First-principles data

* H-covered Si(001)-(2×1) with rebonded SB step edges, apart from the reacting sites, reaction SiHCl3(g) → SiHCl2* + Cl* (dissociative adsorption) at the two atoms of the upper terrace's last dimer (bare Si and bare Si), 4.73 nm² cell: transition-state theory on HSE06-D3(BJ)//r2SCAN+rVV10 (remark: r2SCAN+rVV10 missed its lab check on barriers; a bare dimer is flat rather than buckled in some state) log rate (base 10, s⁻¹ per free site) with the gas at 1 Torr as the initial state, at 400 °C 2.5, log rate (base 10, s⁻¹ per free site) with the gas at 1 Torr as the initial state, at 600 °C 2.3, log rate (base 10, s⁻¹ per free site) with the gas at 1 Torr as the initial state, at 800 °C 2.2, log rate (base 10, s⁻¹ per free site) with the gas at 1 Torr as the initial state, at 1000 °C 2.1, log k (base 10, s⁻¹) referenced to the adsorbed state, T = 400 °C 9.8, log k (base 10, s⁻¹) referenced to the adsorbed state, T = 600 °C 10.2
* (110) face of germanium capped with chlorine atoms, reaction GeH4(g) + Cl* → H* + GeH3Cl(g) (exchange with a surface group; the two bonds swap partners) at a surface Ge atom, 1.36 nm² cell: transition-state theory on ωB97M-V//r2SCAN+rVV10 with a CCSD(T) cluster correction (remark: not checked against measurements; includes the strain of a crowded layer) log rate (base 10, s⁻¹ per free site) with the gas at 1 Torr as the initial state, at 300 °C -14.6, log rate (base 10, s⁻¹ per free site) with the gas at 1 Torr as the initial state, at 400 °C -12.0, log rate (base 10, s⁻¹ per free site) with the gas at 1 Torr as the initial state, at 500 °C -10.0, log k (base 10, s⁻¹) referenced to the adsorbed state, T = 300 °C -7.7, log k (base 10, s⁻¹) referenced to the adsorbed state, T = 400 °C -5.0
* Si0.5Ge0.5(100) (2×1) reconstruction with one F on each atom of the dimers, etch step F2(g) → F (on a further Si and a further Ge) + F (on its neighbour Ge), with the surface's Si-Ge parted (the first reaction of F2 near the Ge-Ge back bond of (*Ge)2(*SiF)GeF), 1.22 nm² cell: transition-state theory on HSE06-D3(BJ)//r2SCAN+rVV10 (remark: r2SCAN+rVV10 missed its lab check on barriers; another bond may react more easily; one random arrangement of the alloy) lg(r/s⁻¹) per free surface site at 25 °C, starting from the gas at a pressure of 1 Torr 1.0, lg(r/s⁻¹) per free surface site at 250 °C, starting from the gas at a pressure of 1 Torr 1.9, lg(r/s⁻¹) per free surface site at 600 °C, starting from the gas at a pressure of 1 Torr 2.5
* (101)-oriented α-cristobalite SiO2 with 4.9 single surface silanol groups per square nanometer, etch step (*O)3SiCl + H2O(g) → (*O)2SiCl(OH) + *OH (H2O breaking the Si-O back bond), 1.63 nm² cell: transition-state theory on HSE06-D3(BJ)//r2SCAN+rVV10 (remark: r2SCAN+rVV10 missed its lab check on barriers; a higher saddle may lie on the way) log10 of the rate of passage through the TS in s⁻¹ per free site from the gas-phase reactant at 1 Torr and 25 °C -17.1, log10 of the rate of passage through the TS in s⁻¹ per free site from the gas-phase reactant at 1 Torr and 250 °C -8.9, log10 of the rate of passage through the TS in s⁻¹ per free site from the gas-phase reactant at 1 Torr and 600 °C -4.5, decadic logarithm of the barrier-crossing rate constant in s⁻¹ from the adsorbed state at 25 °C -16.3, decadic logarithm of the barrier-crossing rate constant in s⁻¹ from the adsorbed state at 250 °C -4.2, decadic logarithm of the barrier-crossing rate constant in s⁻¹ from the adsorbed state at 600 °C 2.3
* β-Si3N4(0001) with surface group densities of 6.0 nm⁻² for NH2 and 6.0 nm⁻² for NH, etch step (*N)ZrF3 + HF(g) → *NH + ZrF4(g) (HF breaking the last Zr-N back bond; once the site has reacted with 2 HF; Zr in place of the reacting Si atom; the site also has a dative bond to *NH2), 1.50 nm² cell: transition-state theory on RPBE//r2SCAN+rVV10 (remark: r2SCAN+rVV10 missed its lab check on barriers; the products lie above the transition state) log10 of the rate of passage through the TS in s⁻¹ per free site from the gas-phase reactant at 1 Torr and 250 °C -3.1, log10 of the rate of passage through the TS in s⁻¹ per free site from the gas-phase reactant at 1 Torr and 600 °C -0.9
* SiC (4H polytype, (0001) surface, each top Si singly H-terminated), etch step (*C)3SiH + H2O(g) → (*C)3Si(OH) + H2(g) (H2O replacing H), 0.98 nm² cell: transition-state theory on HSE06-D3(BJ)//r2SCAN+rVV10 with a ωB97M-V cluster correction (remark: r2SCAN+rVV10 missed its lab check on barriers; on the hexagonally stacked one of this polytype's two terraces) log10 of the rate of passage through the TS in s⁻¹ per free site from the gas-phase reactant at 1 Torr and 25 °C -24.0, log10 of the rate of passage through the TS in s⁻¹ per free site from the gas-phase reactant at 1 Torr and 250 °C -12.8, log10 of the rate of passage through the TS in s⁻¹ per free site from the gas-phase reactant at 1 Torr and 600 °C -6.7, decadic logarithm of the barrier-crossing rate constant in s⁻¹ from the adsorbed state at 25 °C -18.0